DFT results

Sn$_2$La$_4$Ca$_2$PN in I4/mmm, no. 139 by r2SCAN meta-GGA → atomic volume 29.2 A^3/atom